| formula | space group | case | method | result |
|---|---|---|---|---|
| NbTiCN | I41md | (110) face, 6.1 Å film | r²SCAN | surface energy per unit area 3.13 J m⁻² |
| BeMgSi2P4 | I-4 | - | TASK | calculated largest eigenvalue gap in the neighborhood of the Fermi level 2.018 eV; calculated HOMO-LUMO gap 2.018 eV |
| GaPdF6 | P-1 | V_Ga×, 32-atom cell | HSE06 | density of electronic states g(E) within roughly 0.4 eV on either side of the Fermi level 0.140 states/eV per atom |
| RbH4VO2F4 | C2/c | v_F× (site 2 of 2), 24-atom cell | r²SCAN | net spin magnetization integrated over the cell 5 μB; largest on-site spin moment 2.200 μB |
| UNa4O5 | I4/m | (001) face, 9.2 Å film | HISS+SOC | IP 5.32 eV |
| Zn3NiY | P21/m | (100) face, 12.1 Å film | HISS | calculated bandgap energy 0.00 eV |
| SnNa2Br4 | Cmmm | In_Sn, 1 in 4 | r²SCAN0 | calculated HOMO-LUMO gap 1.754 eV; net spin magnetization integrated over the cell 1 μB; largest on-site spin moment 0.424 μB |
| GaAlTe5 | Cmc21 | - | rev-vdW-DF2 | formation enthalpy -0.26 eV/atom |